Compound; Space group; Case; Functional; ΔE_f [eV]
rock-salt TiC; Fm-3m; neutral C vacancy, C-rich; r2SCAN meta-GGA; 0.71
Cu15Pd2Y2; R-3m; neutral Va_Pd center, palladium-rich environment; r2SCAN meta-GGA; 1.42
Y5Ru2; C2/c; neutral Ru vacancy, Ru-rich; r2SCAN meta-GGA; 1.49
junitoite (CaZn2Si2O7·H2O); -; neutral Va_Si center, silicon-rich environment; r2SCAN meta-GGA; 12.66